Computed values

With PBEsol+U, we obtain for monoclinic tungsten titanium oxide (WTiO4) in P21/c, monoclinic a near-Fermi-level density of states (DOS, window half-width ≈ 0.4 eV) of 0.528 states/eV per atom.
Calculations on alpha-NiS (11-20) in P63/mmc, hexagonal (8.5 Å film) with DFT (r2SCAN) yield an E_surf of 0.6 J/m².
Calculations on the Si_As defect in rhombohedral NaAsF6 (1 in 4) with DFT-PBEsol yield a total spin moment per cell of 1 μB and a maximum spin magnetic moment on a single atom of 0.126 μB.
Calculations on a two-dimensional structure of Janus SnSSe (4 layers) with r²SCAN+D3(BJ) (remark: doubtful) yield an ionization energy of 6.7 eV.